Computed values

* orthorhombic WBeB (Cmcm): r2SCAN shear modulus G 138 GPa, modulus of elasticity 347 GPa